Task: estimate the ωB97M-V//ωB97X-D3(BJ) result for SiHCl3 + SiH2Cl2 → SiHCl2SiHCl2 + HCl (silylation, gas phase) (remark: not checked against measurements).
Answer: activation enthalpy at 298 K relative to the separated reactants on the singlet surface 267.1 kJ/mol

Q: What does PBE0-D3(BJ) give for the gas-phase reaction Mo(NMe2)6 + NH3 → Mo(NH2)(NMe2)5 + HNMe2 (remark: not checked against measurements)?
A: The reaction enthalpy change, ΔH_rxn (298 K) is 16.5 kJ/mol and the ΔS_rxn at 298 K and 1 bar is 53 J/(mol K).

Task: estimate the r²SCAN result for C on P's site next to S on P's site in zinc-blende InP (space group F-43m) (charge 0, Cs symmetry, local vibrational mode: the 2nd highest of 3).
Answer: harmonic vibrational frequency 531 1/cm, harmonic vibrational frequency (64-site supercell, single k-point) 529 1/cm and harmonic vibrational wavenumber after ¹²C → ¹³C isotopic substitution of the defect's C 511 1/cm

Task: estimate the rev-vdW-DF2 result for SiClI2 on δ-Ni2Si(100), Ni-terminated, in the b < a < c axis setting (remark: a bond is so stretched that an adsorbate may be little more than its pieces; some starts fell apart, so it may be short-lived).
Answer: minimum adsorbate–surface Si–Ni distance 2.16 Å, minimum adsorbate–surface I–Ni distance 2.58 Å, intramolecular Cl–Si bond length of the adsorbed species 2.08 Å and intramolecular Si–I bond length of the adsorbed species 2.62 Å

Task: estimate the r²SCAN + T-matrix and Boltzmann transport result for a P_O center in rhombohedral ZnInGaO4 (space group No. 160) (ordered model, (3 Ga + 1 Zn)-coordinated O site, charge -1, no free-carrier scattering, 1e20 defects/cm³, averaged over directions) (remark: this method missed its lab check on dopants that give free carriers; the defect's scattering is probably a little low; the real, disordered material conducts heat much less well).
Answer: phonon thermal conductivity at 300 K with defect-induced force-constant changes but no mass difference 17.3 W/m·K

Q: What does r²SCAN with HSE06 band edges + a hydrogenic model with r²SCAN's band mass give for a Bi_Si center in tetragonal GeSi3 (space group No. 115) (an ordered alloy, on the 2g site with 2 Si + 2 Ge neighbours at a mean 2.38 Å, in the growth that favours it most, with chemical potentials relative to the elements of 0 eV for Bi and 0 eV for Si) (remark: not checked against measurements)?
A: The E_form at the VBM (q = 0) is 1.71 eV.

Task: estimate the r²SCAN result for interstitial H near the interface of Al2O3 on As-terminated In0.5Ga0.5As(001) (5.0 Å into the amorphous Al2O3 from interface 1, the upper As-terminated (001) face of In0.5Ga0.5As against Al2O3, bonded to 1 O at charge +1, bonded to 2 Al at charge -1) (remark: one site in one model; one charge is only metastable; its depth differs with its charge; the same calculation in HSE06 missed its lab check).
Answer: Fermi level position above the In0.5Ga0.5As VBM where the stable charge state changes between +1 and -1 -0.32 eV

Task: estimate the r²SCAN result for the polar Pca2₁ phase of HfO2 with 6.25 cat.% Al and compensating vacancies on 1.56% of O sites (clamped to the polar phase's (001) plane at +2% biaxial strain, in its own lowest orientation, one quasi-random Hf30Al2O63 cell) (remark: not checked against measurements).
Answer: calculated VBM–CBM gap (counting any defect levels) 4.24 eV